Computed values

0.25 ML O(hcp)/Ru(0001)-(2×2), surface Ru atom (bonded to O and 9 Ru, and to W of the adsorbate; 1.2 Å below the adsorbate-free surface's top heavy atom) beside reacted WOCl4 (split into Cl3OW (on O and Ru) and Cl (on Ru)), adsorption density 0.99 nm⁻² / PBEsol ΔSCF on r2SCAN+rVV10 geometries (remark: its lab check passed, but had no case like this; other products may be lower) / core-level Ru 3d5/2 binding energy (from the Fermi level, calibrated to one measured line) 280.07 eV / core-level Ru 3d5/2 binding-energy shift (relative to the substrate's own line) 0.08 eV
bare RuAl (110) substrate, surface Ru atom (bonded to H, 6 Al and 4 Ru; 0.1 Å above the adsorbate-free surface's top heavy atom; one of 2 alike) beside intact adsorbed SiMe3(NHSiMe3), adsorption density 1.00 nm⁻² / PBEsol ΔSCF on r2SCAN+rVV10 geometries (remark: its lab check passed, but had no case like this; its calibration, in a metal, may not carry over; at best metastable, as a reacted form is lower) / core-level Ru 3d5/2 binding energy (from the Fermi level, calibrated to one measured line) 278.64 eV